With DFT-LDA, we obtain for Br substituting for Se (Br_{Se}) (site 1 of 4) in Sc2GeSe4 [R3m] (site fraction 1/16) (remark: doubtful: it includes the strain energy of another functional's geometry) an energy of substitution of -0.72 eV.